Simulation summary

An ordered monolayer of the phosphonic acid C8H19O3P (R-PO(OH)2 → RPO3H* + H*, R = octyl, H* on a surface anion) on bare tetragonal SrTiO3(001), TiO2-ended (2.2 molecules per nm², 2 per cell) was studied in BEEF-vdW on rev-vdW-DF2 geometries (remark: this kind of calculation missed its lab check; such changes were mostly too negative), where its change in work function on coating (the step in the vacuum level, with no band bending) equals -0.61 eV.